Calculated properties

We ran r2SCAN+rVV10 on Na$_2$PbCl$_6$ (P-31m) and found that its formation enthalpy is -1.43 eV/atom.
We ran RPBE on the (001) facet of PdAg$_5$Cd (Imm2) and found that its DFT-RPBE adsorption energy E$_{ads}$ of H is 0.22 eV.
When Mg$_2$Zn$_{11}$ (Pm-3) is calculated with r²SCAN, the density is 6.46 g/cc, the energy relative to competing phases is -8 meV/atom, the cohesive energy is 1.59 eV/atom and the electronic DOS g(E$_F$) is 0.20 per eV per atom.
When Sr$_4$Al$_6$O$_{12}$Te sodalite is calculated with r²SCAN, the cell volume per atom is 18.0 Å³ per atom.
We ran r²SCAN on Pb$_2$CdF$_6$ (P-3m1) and found that its computed E$_g$ is 4.09 eV.
When NiO/MgO/MgO/Ag(100) under 2% compressive strain is calculated with PBE+U, the workfunction is 3.65 eV, the E$_{ordering}$ is 74.0 meV and the work of separation W$_{sep}$ is 0.339 J m-2.
We ran r²SCAN on the (10-12) facet of Y$_2$Sn (P6$_3$/mmc) and found that its surface energy γ is 1.03 J m-2.
When Y$_2$O$_2$(CO$_3$) (Cmcm) is calculated with r²SCAN, the self-trapping energy of the hole polaron is 0.64 eV and the hole polaron level above the VBM is 2.14 eV.
We ran PBE on LaPd (Pm-3m) and found that its density is 8.15 g/cc, its energy relative to competing phases is 73 meV/atom, its cohesive energy is 4.72 eV/atom and its electronic DOS g(E$_F$) is 0.90 per eV per atom.
We ran VASP (PBEsol) on Si, doped with 10^19.55 cm⁻³ B, grown at 1200 °C and found that its log₁₀(p/cm⁻³) is 19.55, its acceptor binding energy is 0.0263 eV, its log₁₀ of the solubility C$_{sol}$ in cm⁻³ is 20.22 and its supersaturation (μ − μ$_{sat}$) is -0.237 eV.
When PbAlF5 (C2/c) is calculated with DD-r2SCANH with spin-orbit coupling, the computed E$_g$ is 8.53 eV.
We ran r²SCAN on rhombohedral perovskite LaGaO$_3$ and found that its formation enthalpy is -2.96 eV/atom.
When Ba2Ca2SnSbF (Cmcm) is calculated with r²SCAN, the magnetization M is 0.00 μB/atom.
Experimentally, BiBr3 (P21/c) has a formation enthalpy of -276.1 kJ/mol (298 K). We ran r2SCAN+rVV10 on BiBr$_3$ (C2/m) and found that its formation enthalpy is -0.81 eV/atom.
We ran PBE on Ba$_7$Cu$_4$S$_4$ (P-3m1) and found that its cell volume per atom is 32.4 Å³ per atom.
When Si: silicon with 1 H added and 2 Si removed, in charge state −1, structure 99f872 is calculated with r²SCAN, the E − E$_{start}$ is -1.57 eV.
We ran VASP (RPBE) on Pt/Re/Os(0001), 200 °C and found that its d-band center relative to the Fermi level is -2.74 eV, its minimum exchange energy with the second layer is 1.14 eV, its wavenumber of the C–O stretching vibration of CO adsorbed atop is 2065 1/cm and its thermal desorption temperature is 272 K.
When RbTh$_4$As$_5$ (R-3m) is calculated with PBE, the density is 7.70 g/cc, the cohesive energy is 5.28 eV/atom and the electronic DOS g(E$_F$) is 0.38 per eV per atom.
When ZnTe with 10^19.45 phosphorus dopant atoms per cubic centimetre, synthesized at 1000 °C with the anion share set to 0.31 is calculated with VASP (PBEsol), the log₁₀(p/cm⁻³) is 19.46, the log₁₀(compensating charge density/cm⁻³) is 14.64 and the supersaturation (μ − μ$_{sat}$) is -0.453 eV.
We ran HSE06 on Cs$_2$NaTlF$_6$ (Fm-3m) and found that its computed E$_g$ is 5.52 eV.
We ran VASP (RPBE) on Ir3Rh/Rh(111) at −1% strain and found that its d-band center relative to the Fermi level is -2.04 eV, its minimum exchange energy with the second layer is -0.02 eV, its deviation of OH above the scaling line is 0.10 eV, its η$_{ORR}$ is 0.989 V and its hydrogen evolution reaction (HER) overpotential is 0.19 V.
When γ-Li$_2$BeSiO$_4$ is calculated with r²SCAN, the magnetization M is 0.00 μB/atom.
When CuBe$_2$GaTe$_4$ (I-4) is calculated with HSE06+D3, the magnetization M is 0.00 μB/atom.
We ran r²SCAN on BaPt (P63/mmc) and found that its density is 9.06 g/cc, its energy relative to competing phases is -48 meV/atom, its cohesive energy is 4.74 eV/atom and its electronic DOS g(E$_F$) is 0.25 per eV per atom.
We ran PBE on LiPt$_3$ (Pm-3m) and found that its magnetization M is 0.00 μB/atom.
We ran PySCF (B3LYP, small basis) on HF with O=C(O)CC(F)(F)F at 175 °C and 15000 Pa (remark: the pressure is the additive's, beside 1,000 Pa of HF) and found that its relative contribution of the additive-assisted pathway to the total nitride etch rate is 0.91, its energy of the additive-mediated transition state on the oxide surface is 0.05 eV, its decimal logarithm of the rate of nitride etching in nm per minute is -1.72 and its log10 of the selectivity ratio in favor of nitride is 3.64.
We ran r2SCAN+rVV10 on YbScAu$_2$ (Fm-3m) and found that its density is 12.36 g/cc, its energy relative to competing phases is 49 meV/atom, its cohesive energy is 4.36 eV/atom and its electronic DOS g(E$_F$) is 1.03 per eV per atom.
When dehydrated K-natrolite (K$_2$Al$_2$Si$_3$O$_{10}$) is calculated with HSE06, the computed E$_g$ (direct) is 6.52 eV.
We ran r²SCAN on CuAlTe$_2$ (Cmmm) and found that its formation enthalpy is -0.36 eV/atom.
When Np2GeSe (R-3m) is calculated with r²SCAN, the cell volume per atom is 27.0 Å³ per atom.
When the (110) surface of ScOF (Fddd) is calculated with r²SCAN, the surface energy γ is 1.02 J m-2.
When LaNiGa2 (Cmmm) is calculated with r²SCAN, the computed E$_g$ is 0.00 eV.